First-principles data

At the PBEsol level, the band of the C-C stretch of CH3 bonded to C (mixed with the rock of CH3 bonded to C; N-C stretch of CH3 bonded to N; the higher in wavenumber of 2 such; one mode per cell) at the reacting site after the step (O)2Hf(NEtMe)2* + H2O → (O)2Hf(NEtMe)(OH)* + HNEtMe (earlier: Hf(NEtMe)4 binds at O-H and loses NEtMe as HNEtMe, then the grafted group loses NEtMe as HNEtMe to another O-H) on amorphous SiO2 surface model (OH coverage = 4.1 nm⁻²) (A_cell = 1.5 nm²) (remark: not checked against measurements; one small patch, and a learned potential made the glass; the product may have lower forms) shows an I_IR per cell (E ⊥ surface) of 140 km/mol.